We ran DFT (PBE) on ScInN2 [C2/m] (remark: doubtful: it includes the strain energy of another functional's geometry) and found that its E_form is -0.73 eV atom⁻¹. We ran PBE+D3(BJ) on LiBTe2 [P3m1, No. 156] and found that its volume per atom is 22.6 Å3/atom. We ran DFT (PBEsol) on HfWTi2O8 [Cm, No. 8] and found that its density of states N(E) averaged over approximately E_F ± 0.4 eV is 0.337 states/eV per atom. When LaBiAl2O6 [I-42m, No. 121] is calculated with LAK (remark: doubtful), the m_h* (harmonic average over directions) is 1.355 mₑ. We ran vdW-DF on Hf2S2SeTe [P3m1, No. 156] and found that its E_form is -1.24 eV atom⁻¹. We ran r2SCAN meta-GGA on ZrNb5 [P2/m, No. 10] and found that its density of states N(E) averaged over approximately E_F ± 0.2 eV is 1.406 states/eV per atom. In the lab, unstrained Cu5Zn8 (I-43m) shows a band gap of 0 eV (metallic, no gap). When Cu5Zn8 [I-43m] (+1% biaxial strain in the (001) plane) is calculated with DFT (PBE), the calculated band-gap energy is 0.00 eV. When HfZrSn2O8 [P-4m2, No. 115] is calculated with MACE-MPA-0 (machine-learned potential), the E_form is -2.65 eV atom⁻¹.